DFT results

Q: What does PET-OMat-S (machine-learned potential) give for a neutral sulfur vacancy (V_S) (10-fold site) in TaAgS3 (Cmcm) (30-atom cell, chemical potentials of the pure elements)?
A: The defect formation energy is 1.1 eV.

Q: What does DFT-PBE give for CuZrSi2 (P4/nmm) (remark: doubtful)?
A: The density of states within about 0.4 eV of the Fermi level is 0.350 states/eV per atom.

As measured, bulk Ta2O5 (phase not stated) has a band gap of 3.9 eV.
Task: estimate the HSE06@PBE result for tantalum pentoxide(010) surface (Pmmn) (slab thickness = 13.1 Å).
Answer: calculated band gap 2.9 eV

In the lab, SnAg3 (Pmmn) shows a formation enthalpy of -16.8 kJ/mol (298 K).
Q: What does DFT-PBEsol give for epsilon-SnAg3 (Pmmn)?
A: The energy of formation is -0.1 eV per atom.